Within r2SCAN, CuBiCl₄ (R3̄m) is found to have a heat of formation of -0.73 eV atom⁻¹.
Within PBE, Y₃Sc₃InN₇ (R3m) is found to have a heat of formation of -1.48 eV atom⁻¹.
Within PBEsol, Ga6SbPTe4 (C2/m) is found to have a heat of formation of -0.15 eV atom⁻¹.
Mg₂FeB₆ (C2/m) was studied in MACE-MPA-0 (machine-learned potential), where its heat of formation equals -0.12 eV atom⁻¹.
InBAlN3 (P3m1) was studied in BLYP (remark: doubtful: it includes the strain energy of another functional's geometry), where its heat of formation equals -0.51 eV atom⁻¹.
Within r2SCAN, Al₂NP (R3m) (remark: doubtful: it includes the strain energy of another functional's geometry) is found to have a heat of formation of -0.79 eV atom⁻¹.
Within MACE-MPA-0 (machine-learned potential), BaSr2Ru3O9 (Cmmm) is found to have a heat of formation of -1.88 eV atom⁻¹.
ordered Sn₁.₅Si₁.₅C (P3m1) was studied in LDA, where its heat of formation equals 1.27 eV atom⁻¹.
Within PBEsol, CaIrSi₃ (I4mm) is found to have a heat of formation of -0.68 eV atom⁻¹.
Within LDA, B2 RuSi is found to have a heat of formation of -0.69 eV atom⁻¹. In experiments on RuSi (phase not stated), the formation enthalpy is -15.9 kcal/mol (298 K).
Within PBE, MnCoAlSi (F4̄3m) is found to have a heat of formation of -0.43 eV atom⁻¹.
Fe₄CoMn₂Ni (R3m) was studied in MACE-MPA-0 (machine-learned potential), where its heat of formation equals 0.06 eV atom⁻¹.
Within MACE-MPA-0 (machine-learned potential), YLuO₃ (P3̄m1) is found to have a heat of formation of -3.70 eV atom⁻¹.
Within revPBE, BaSrMg4P4 (P-3m1) (remark: doubtful: it includes the strain energy of another functional's geometry) is found to have a heat of formation of -0.96 eV atom⁻¹.
NdTbCo₂O₆ (Pmc2₁) was studied in PBE+U, where its heat of formation equals -2.60 eV atom⁻¹.
LaPbAlTiO₆ (P4/nmm) was studied in AM05 (remark: doubtful: it includes the strain energy of another functional's geometry), where its heat of formation equals -2.95 eV atom⁻¹.
Within LDA, PbC₁₁ (P6̄m2) (remark: doubtful: it includes the strain energy of another functional's geometry) is found to have a heat of formation of 2.40 eV atom⁻¹.
B2 NbRu (Pm-3m) was studied in rSCAN, where its heat of formation equals -0.16 eV atom⁻¹.
Pb₂HfZrO₆ (Pmm2) was studied in PBEsol, where its heat of formation equals -2.54 eV atom⁻¹.
Mn₂TeO₄ (P2₁/c) was studied in PBE+U, where its heat of formation equals -1.76 eV atom⁻¹.
TaMoN₂ (R3̄m) was studied in PET-OMat-S (machine-learned potential) (remark: doubtful: it relaxed to a cell whose proportions differ from the given one's by over 8%), where its heat of formation equals -0.54 eV atom⁻¹.
Within PBE, Co₂Ni₂GeSi₃ (Pm) is found to have a heat of formation of -0.45 eV atom⁻¹.
ordered Hf₀.₅Zr₀.₅S₂ (P1) was studied in PET-OMat-S+D3(BJ) (machine-learned potential), where its heat of formation equals -1.69 eV atom⁻¹.
LuNi₃Si₇ (R3̄c) was studied in PBE, where its heat of formation equals -0.39 eV atom⁻¹.